DFT results

## amorphous HfO2 with 6.7 OH per nm², reaction [C6H6N]* + HfCpCl3 → Cl* + [C6H6N]Hf(C5H5)Cl2 (HfCpCl3 = trichloro(cyclopentadienyl)hafnium) at a full inhibitor layer of aniline (bound by aniline + OH* → C6H6N* + H2O; 4.2 per nm²), less one molecule per cell,, 1.19 nm² cell, gas at 10 Pa
transition-state theory on rev-vdW-DF2//r²SCAN+rVV10 results
remark: not checked against measurements; from a constrained structure, not a true saddle; one patch of a glass that a learned potential made; with estimated vibrations
Arrhenius activation energy for reaction from the adsorbed state (250 °C): 0.85 eV
common logarithm of the forward reaction rate coefficient (per second, from the adsorbed state) at 250 °C: 3.7
decadic logarithm of the reaction probability per incident molecule at 250 °C: -9.0

## Ru(0001), with a quarter layer of O in hcp hollows (2×2), reaction [C4H9S]* + MoO2Cl2 → Cl* + [C4H9S]MoO2Cl at a full inhibitor layer of butanethiol (bound by BuSH → C4H9S* + ½ H2; 5.7 per nm²), 1.76 nm² cell, gas at 10 Pa
transition-state theory on optB88-vdW//r²SCAN+rVV10 results
remark: not checked against measurements; from a constrained structure, not a true saddle; the top may be a constrained point on the way into the layer; with estimated vibrations
Arrhenius activation energy for reaction from the adsorbed state (400 °C): 2.60 eV
common logarithm of the forward reaction rate coefficient (per second, from the adsorbed state) at 400 °C: -6.6
log10 of the backward rate constant (s⁻¹) at 400 °C: 6.7
decadic logarithm of the reaction probability per incident molecule at 400 °C: -19.2

## α-cristobalite SiO<sub>2</sub>(101) slab terminated with NH<sub>2</sub> at 4.9 groups/nm², reaction N-H* + Hf(NEtMe)4 → N-Hf(NEtMe)3* + HNEtMe (Hf(NEtMe)4 = tetrakis(ethylmethylamido)hafnium), 1.63 nm² cell, gas at 10 Pa
transition-state theory on ωB97M-V//r²SCAN+rVV10 results
remark: r2SCAN+rVV10 missed its lab check on sticking probabilities; the slab has a lower form; the surface is metastable, as it has a lower form
Arrhenius activation energy for reaction from the adsorbed state (250 °C): 0.45 eV
common logarithm of the forward reaction rate coefficient (per second, from the adsorbed state) at 250 °C: 7.9
log10 of the backward rate constant (s⁻¹) at 250 °C: 5.6
decadic logarithm of the reaction probability per incident molecule at 250 °C: -4.6

## pristine Cu(111), reaction [C3H2N2]H* + HfCl4 → [C3H2N2]HfCl3* + HCl at a full inhibitor layer of imidazole (bound by imidazole → C3H3N2* + ½ H2; 6.1 per nm²), less one molecule per cell,, 1.48 nm² cell, gas at 10 Pa
transition-state theory on rev-vdW-DF2//r²SCAN+rVV10 results
remark: not checked against measurements; with estimated vibrations
Arrhenius activation energy for reaction from the adsorbed state (250 °C): 1.76 eV
common logarithm of the forward reaction rate coefficient (per second, from the adsorbed state) at 250 °C: -3.9
decadic logarithm of the reaction probability per incident molecule at 250 °C: -14.5

## clean TiN(100), reaction C4H3S* + H2 → thiophene + H* at a full inhibitor layer of thiophene (bound by thiophene → C4H3S* + ½ H2; 3.9 per nm²), 1.78 nm² cell, gas at 10 Pa
transition-state theory on r²SCAN+rVV10 results
remark: this method missed its lab check on layers' densities and losses
Arrhenius activation energy for reaction from the adsorbed state (250 °C): 0.56 eV
log₁₀ of the Arrhenius prefactor for the surface reaction starting from the adsorbed state, in s⁻¹, at 250 °C: 11.8
common logarithm of the forward reaction rate coefficient (per second, from the adsorbed state) at 250 °C: 6.4
log10 of the backward rate constant (s⁻¹) at 250 °C: 7.3
decadic logarithm of the reaction probability per incident molecule at 250 °C: -7.2

## β-Si3N4(0001) with 6.0 OH and 6.0 NH per nm², carrying the product of Mo(cht)(CO)3 → Mo(cht)(CO)2* + CO, reaction Mo(cht)(CO)2* + H2 → Mo(cht)(CO)2(H2) (which leaves the surface), 1.50 nm² cell, gas at 10 Pa
transition-state theory on r²SCAN+rVV10 results
remark: not checked against measurements; the precursor's own reaction is doubtful; the slab has a lower form
Arrhenius activation energy for reaction from the adsorbed state (250 °C): 0.65 eV
log₁₀ of the Arrhenius prefactor for the surface reaction starting from the adsorbed state, in s⁻¹, at 250 °C: 11.5
common logarithm of the forward reaction rate coefficient (per second, from the adsorbed state) at 250 °C: 5.2
log10 of the backward rate constant (s⁻¹) at 250 °C: 8.0
E<sub>a</sub>,des of the gaseous product at 250 °C (Arrhenius): 0.61 eV
log10 of the pre-exponential factor for product desorption in s⁻¹ at 250 °C: 17.9

## bare W(110), reaction [C8H18O3P]H* + Hf(NMe2)4 → [C8H18O3P]Hf(NMe2)3* + HNMe2 (Hf(NMe2)4 = tetrakis(dimethylamido)hafnium) at a full inhibitor layer of octylphosphonic acid (bound by OctPO3H2 → PC8H18O3* + ½ H2; 5.4 per nm²), 1.48 nm² cell, gas at 10 Pa
transition-state theory on rev-vdW-DF2//r²SCAN+rVV10 results
remark: not checked against measurements; from a constrained structure, not a true saddle; with estimated vibrations
Arrhenius activation energy for reaction from the adsorbed state (250 °C): 9.17 eV
common logarithm of the forward reaction rate coefficient (per second, from the adsorbed state) at 250 °C: -79.8
decadic logarithm of the reaction probability per incident molecule at 250 °C: -94.8

## bare TaN(100) (cubic, distorted), reaction Hf(NEtMe)4 → Hf(NEtMe)3* + NEtMe* (Hf(NEtMe)4 = tetrakis(ethylmethylamido)hafnium), 1.54 nm² cell, gas at 10 Pa
transition-state theory on r²SCAN+rVV10 results
remark: this method missed its lab check on sticking probabilities; a structure isn't fully relaxed; an approximate top, which may be no true saddle; the ideal slab's distortion is peculiar to this cell
Arrhenius activation energy for reaction from the adsorbed state (250 °C): 0.39 eV
log₁₀ of the Arrhenius prefactor for the surface reaction starting from the adsorbed state, in s⁻¹, at 250 °C: 12.9
common logarithm of the forward reaction rate coefficient (per second, from the adsorbed state) at 250 °C: 9.1
log10 of the backward rate constant (s⁻¹) at 250 °C: 3.8
decadic logarithm of the reaction probability per incident molecule at 250 °C: 0.0

## clean TiC(100), reaction Ru(tmm)(CO)3 → Ru(tmm)(CO)2* + CO* (Ru(tmm)(CO)3 = tricarbonyl(trimethylenemethane)ruthenium) at a full inhibitor layer of butanethiol (bound by BuSH → C4H9S* + H*; 2.5 per nm²), 1.21 nm² cell, gas at 10 Pa
transition-state theory on rev-vdW-DF2//r²SCAN+rVV10 results
remark: not checked against measurements; an unconfirmed saddle; with estimated vibrations
Arrhenius activation energy for reaction from the adsorbed state (250 °C): 0.74 eV
common logarithm of the forward reaction rate coefficient (per second, from the adsorbed state) at 250 °C: 3.6
log10 of the backward rate constant (s⁻¹) at 250 °C: 6.9
log10(r<sub>fwd</sub> / s⁻¹) per site at 250 °C, reverse reaction neglected: -5.8

## pristine Mo(110), reaction MoO2Cl2 → MoO2Cl2* (between the inhibitors) at a full inhibitor layer of 1-octanethiol (bound by OctSH → C8H17S* + ½ H2; 5.9 per nm²), less one molecule per cell,, 1.54 nm² cell, gas at 10 Pa
transition-state theory on optB88-vdW//r²SCAN+rVV10 results
remark: not checked against measurements; from a constrained structure, not a true saddle; the reference layer relaxed to a lower form; the top may be a constrained point on the way into the layer; with estimated vibrations
Arrhenius activation energy for reaction from the adsorbed state (400 °C): 0.46 eV
common logarithm of the forward reaction rate coefficient (per second, from the adsorbed state) at 400 °C: 8.7
log10 of the backward rate constant (s⁻¹) at 400 °C: -5.1
decadic logarithm of the reaction probability per incident molecule at 400 °C: -3.1